| Compound | Space group | Case | Theory | Remark | Result | experiment |
|---|---|---|---|---|---|---|
| CdZn3O4 | P4/mmm | - | MACE-MPA-0 (machine-learned potential) | - | elastic tensor component C44 60.47 GPa | - |
| MgCo6Si6 | P6/mmm | - | MACE-MPA-0 (machine-learned potential) | - | elastic tensor component C44 74.69 GPa; ν_H 0.282; longitudinal wave velocity of the polycrystalline aggregate 7.170 km/s; aggregate shear-wave velocity V_S 3.950 km/s; elastic-constant Debye temperature T_D 573.3 K | - |
| ZrRuCoSi2 | I-4m2 | - | PET-OMat-S (machine-learned potential) | - | elastic tensor component C44 85.66 GPa; ν_H 0.287; longitudinal wave velocity of the polycrystalline aggregate 6.512 km/s; aggregate shear-wave velocity V_S 3.561 km/s; elastic-constant Debye temperature T_D 482.4 K | - |
| Cu2MnTiS4 | I-42m | - | MACE-MPA-0 (machine-learned potential) | not the ground state | elastic tensor component C44 23.99 GPa; ν_H 0.381; longitudinal wave velocity of the polycrystalline aggregate 4.931 km/s; aggregate shear-wave velocity V_S 2.159 km/s; elastic-constant Debye temperature T_D 269.3 K | - |
| NbCrN2 | P-6m2 | - | MACE-MPA-0 (machine-learned potential) | - | elastic tensor component C44 92.67 GPa | - |
| In2Ga2AlN5 | R-3m | - | MACE-MPA-0 (machine-learned potential) | - | elastic tensor component C44 99.93 GPa; ν_H 0.274; longitudinal wave velocity of the polycrystalline aggregate 6.896 km/s; aggregate shear-wave velocity V_S 3.849 km/s; elastic-constant Debye temperature T_D 578.4 K | - |
| face-centered cubic Rh | - | - | DFT-PBE | - | elastic tensor component C44 188.6 GPa; ν_H 0.251; longitudinal wave velocity of the polycrystalline aggregate 6.268 km/s; aggregate shear-wave velocity V_S 3.616 km/s; elastic-constant Debye temperature T_D 493.6 K | C44 = 184 GPa (fcc, 300 K), Poisson's ratio = 0.27, longitudinal speed of sound = 6.194 km/s (298 K), transverse speed of sound = 3470 m/s, Debye temperature = 480 K (0 K) |
| Ba2SrTi3O9 | Pmm2 | - | rigid-ion Morse (force field) | doubtful | elastic tensor component C44 127.5 GPa; ν_H 0.270; longitudinal wave velocity of the polycrystalline aggregate 7.043 km/s; aggregate shear-wave velocity V_S 3.956 km/s; elastic-constant Debye temperature T_D 563.6 K | - |
| Sb2Te2S | R3m | - | MACE-MPA-0+D3(BJ) (machine-learned potential) | - | elastic tensor component C44 28.50 GPa; ν_H 0.321 | - |
| Al6P2NAs3 | P31m | - | GFN1-xTB (tight binding) | - | elastic tensor component C44 25.50 GPa; ν_H 0.307; calculated Vickers hardness (empirical relation) 4.743 GPa; longitudinal wave velocity of the polycrystalline aggregate 5.874 km/s; aggregate shear-wave velocity V_S 3.102 km/s; elastic-constant Debye temperature T_D 382.9 K | - |
| Nb3GeO8 | P4/mmm | - | DFT-r2SCAN | - | elastic tensor component C44 26.52 GPa; ν_H 0.317 | - |
| Sr3CoIrO6 | R-3c | - | CHGNet 0.3.0 (machine-learned potential) | - | elastic tensor component C44 26.46 GPa; ν_H 0.349; longitudinal wave velocity of the polycrystalline aggregate 4.421 km/s; aggregate shear-wave velocity V_S 2.127 km/s; elastic-constant Debye temperature T_D 296.1 K | - |
| Ta2Nb2WC5 | R-3m | - | PET-MAD-S 1.6 (machine-learned potential) | - | elastic tensor component C44 195.7 GPa; ν_H 0.273; longitudinal wave velocity of the polycrystalline aggregate 6.052 km/s; aggregate shear-wave velocity V_S 3.380 km/s; elastic-constant Debye temperature T_D 503.1 K | - |
| In4TeSe2S | P3m1 | - | DFT (LDA) | - | elastic tensor component C44 9.16 GPa; ν_H 0.284 | - |
| face-centered cubic Au | - | - | DFT-PBE | - | elastic tensor component C44 26.24 GPa | C44 = 42 GPa (fcc, 298 K) |
| AgMo3 | Pm-3m | - | DFT-PBE | - | elastic tensor component C44 145.0 GPa; Drude plasma energy ħω_p averaged over directions 6.591 eV; ⟨ρλ⟩ (orientational average) 7.574 10⁻¹⁶ Ω m²; ν_H 0.329; longitudinal wave velocity of the polycrystalline aggregate 5.694 km/s; aggregate shear-wave velocity V_S 2.876 km/s | - |
| MnFeNi6 | P4/mmm | - | PET-OMat-S (machine-learned potential) | - | elastic tensor component C44 134.3 GPa | - |
| Co11Pd3 | P3m1 | - | MACE-MPA-0 (machine-learned potential) | - | elastic tensor component C44 72.39 GPa; ν_H 0.300; longitudinal wave velocity of the polycrystalline aggregate 5.697 km/s; aggregate shear-wave velocity V_S 3.045 km/s; elastic-constant Debye temperature T_D 441.9 K | - |
| MoSn3S8 | R-3m | - | PET-OMat-S (machine-learned potential) | - | elastic tensor component C44 22.62 GPa; ν_H 0.227; longitudinal wave velocity of the polycrystalline aggregate 3.915 km/s; aggregate shear-wave velocity V_S 2.327 km/s; elastic-constant Debye temperature T_D 264.7 K | - |
| ZrNbCSi | R3m | - | PET-OMAD-S (machine-learned potential) | - | elastic tensor component C44 47.62 GPa; ν_H 0.340; longitudinal wave velocity of the polycrystalline aggregate 6.154 km/s; aggregate shear-wave velocity V_S 3.030 km/s; elastic-constant Debye temperature T_D 412.9 K | - |
| CsCl-type LuAu | - | with the lattice vectors of YAu | DFT-PBEsol | - | elastic tensor component C44 36.84 GPa; ν_H 0.311; longitudinal wave velocity of the polycrystalline aggregate 3.030 km/s; aggregate shear-wave velocity V_S 1.587 km/s; elastic-constant Debye temperature T_D 187.6 K | - |
| rhombohedral Sb | R-3m | - | DFT-PBE | - | elastic tensor component C44 28.62 GPa | C44 = 39.5 GPa (single crystal, 298 K) |
| W2MoN3 | R3 | - | PET-MAD-S 1.6 (machine-learned potential) | - | elastic tensor component C44 46.53 GPa | - |
| Na2TaNbO6 | R-3 | - | MACE-MPA-0 (machine-learned potential) | - | elastic tensor component C44 24.58 GPa; ν_H 0.326; longitudinal wave velocity of the polycrystalline aggregate 6.028 km/s; aggregate shear-wave velocity V_S 3.064 km/s; elastic-constant Debye temperature T_D 442.8 K | - |